zinc blende GaAs (space group F-43m), oxygen-for-arsenic substitution (OAs), charge 0, spin 1/2, about C3v symmetry, nucleus: As with 4 Ga at 2.45 to 2.46 Å, 6.21 Å from the atom with the most spin, mean of 3 alike | r2SCAN on HSE06 geometries (remark: this charge is never the stable one) | arsenic-75 quadrupolar coupling constant CQ: -1.64 MHz | integrated spin magnetization in the atom's Voronoi volume: 0.018 electrons